compound, space group, system, experiment, method, remark, result
Ca3GaAs3, Pnma, -, -, r2SCAN+rVV10, -, elastic shear modulus 34 GPa; elastic modulus (E) 84 GPa
corundum (aluminum oxide), -, -, -, derived from AFQMC on cohesion (with the RPA's size correction), -, correlation contribution to E_coh 1.92 eV atom⁻¹
Zn2HfO4, C2/m, -, -, DFT-HSE06, -, calculated E_gap 4.59 eV
PbMnO(BO3), Pnma, -, -, r2SCAN+U, -, elastic shear modulus 32 GPa; elastic modulus (E) 81 GPa
Hf2Fe3Si, P6_3/mmc, -, -, r2SCAN+rVV10, -, elastic shear modulus 117 GPa; elastic modulus (E) 286 GPa
SnV6O12, P-1, -, -, r2SCAN+U, -, bulk modulus B_0 108 GPa
Ti8CN7, Fm-3m, -, -, DFT-r2SCAN, -, density ρ 5.36 g cm⁻³; formation energy with respect to competing phases 1 meV/atom; crystal binding energy relative to isolated atoms 6.75 eV atom⁻¹; D(E_F) 0.38 per eV per atom
wurtzite aluminum nitride, P6_3mc, -, electronic permittivity = 4.6, DFT-r2SCAN, -, ε_elec from r2SCAN 4.20
Cu2CdSiSeS3, Cm, (111) surface, -, DFT-r2SCAN, -, surface energy σ 0.50 J/m2
La2Ni, C2/m, -, -, DFT-r2SCAN, the magnetic order is undecided, magnetic moment 0.14 μB/atom
K3BAs2, C2/c, -, -, DFT-r2SCAN, -, atomic volume 31.0 Å³ per atom
Ba2AgScO4, P4/mmm, (102) surface, -, DFT-r2SCAN, -, surface energy σ 0.93 J/m2
Ti4Ni4Ge7 (310) surface, I4/mmm, no spin, -, DFT-PBEsol, -, work function 4.48 eV
Au3PSe4, P-3m1, -, -, DFT-r2SCAN, -, "calculated smallest direct band-gap energy E_g,dir 1.38 eV"
ZnAl2Se2S2, C2, -, -, AFQMC on cohesion (against r2SCAN), -, cohesive energy correction ΔE_coh from AFQMC 0.07 eV atom⁻¹
LiV4O10, P1, -, -, r2SCAN+U, -, density ρ 2.93 g cm⁻³; formation energy with respect to competing phases 50 meV/atom